Computed values

We ran TASK on rhombohedral BiLi2NaBr6 (space group R3) and found that its effective mass of electrons is 1.79 m₀.
When cubic NaK2P (space group F-43m) is calculated with MACE-MPA-0 (machine-learned potential), the E_form is -0.2 eV/atom.
We ran r²SCAN+rVV10 on trigonal TiSnS2Se2 (space group P3m1) and found that its minimum optical phonon frequency ω_min at the Γ point (imaginary modes negative) is 15.71 1/cm.
When orthorhombic Mg2AsN3 (space group Cmc21) is calculated with PBEsol, the effective mass of electrons is 0.27 m₀.
We ran HSE06 on trigonal SnCdMgS3 (space group P3m1) (ε_biax = +0.5% in the (11-20) plane) and found that its minimum optical phonon frequency ω_min at the Γ point (imaginary modes negative) is 52.39 1/cm.
When tetragonal In4PdNi (space group P4/mmm) is calculated with HSE12s+SOC, the mean atomic volume is 21 Å³ per atom.
We ran PBEsol on tetragonal MgK2GeO4 (space group I-4) and found that its minimum optical phonon frequency ω_min at the Γ point (imaginary modes negative) is 87.38 1/cm, its average ε∞ is 2.854, its polarization-averaged long-wavelength refractive index is 1.689 and its optical anisotropy Δn (ne − no) is -0.010.
We ran HISS+SOC on trigonal Nb3HfCN3 (space group P3m1) and found that its density of states within about 0.2 eV of the Fermi energy is 0.326 states/eV per atom.